crystal	symmetry	theory	mean atomic volume [A^3/atom]
orthorhombic Ga₃Al₂P₃Sb₂	Imm2	PBEsol	23.3
monoclinic Ni₂AlSi₂Ge	P2₁	PBEsol	13.3
FePd5	Cmmm	PET-OMat-S (machine-learned potential)	14.9
cubic CdHg₃S₄	P-43m	PET-MAD-S 1.6 (machine-learned potential)	26.0
1T-CrTe2	P-3m1	rev-vdW-DF2	25.2
triclinic BaAgF₅	P-1	HSE06	17.0
tetragonal CsNa₂CuS₂	I4/mmm	PBEsol	27.3
monoclinic Ta₄Mo₃	C2/m	PBEsol	16.5
orthorhombic Y₆Rh₅Cu	Cmmm	r2SCAN	20.1
rhombohedral Sc₄Rh₂NiGa	R-3m	r2SCAN	16.9
monoclinic Co₂Pd₃Ni₄	C2/m	EAM (force field)	12.5
tetragonal Sc₆CuAuAl₄	I4/mmm	r²SCAN+SOC	18.9
hexagonal HfTe	P-6m2	PET-OMat-S (machine-learned potential)	23.6
tetragonal Zr₄FeCo₃	I4/mmm	MACE-MPA-0 (machine-learned potential)	16.2
monoclinic La₈As₂PNS₃	C2/m	PET-OMat-S (machine-learned potential)	27.9
tetragonal HgP₂	P4₃2₁2	PET-MAD-S 1.6 (machine-learned potential)	23.3
tetragonal Hf₂TaSi₂	P4/mbm	PBEsol	16.8
orthorhombic BaScCuSe₃	Cmcm	PBEsol	23.2
monoclinic NbV₃Cu₈	C2/m	r2SCAN	12.4
tetragonal InGaS₂	I4/mcm	PBEsol	22.2
trigonal RaAs₂O₆	P-31m	r²SCAN+rVV10	13.9
orthorhombic Sc₃Te	Cmcm	PBEsol	22.8
tetragonal ErPdAsP	P4/nmm	r2SCAN	18.4
monoclinic Ti₆CN₃	P2₁/m	PBEsol	10.9